compound  space group  case  theory  remark  result
NaLaNi4Si2  P-6m2  -  DFT-r2SCAN  -  a-axis lattice constant 3.987 Å; c-axis lattice parameter 9.990 Å
orthorhombic ordered In0.5Al0.5As0.25P0.25Sb0.5  #25  Sn_Al (next to 2 P and 2 Sb), 25% Sn-doped  LAK  doubtful: the moment doesn't fit the electron count, so bands are partly filled on this k-mesh  total magnetic moment per cell 0.502 μB; largest local magnetic moment (spin contribution) 0.119 μB